Computed values

With r2SCAN meta-GGA, we obtain for a 2D slab of CdCl2 a conduction-band effective mass of 0.47 mₑ.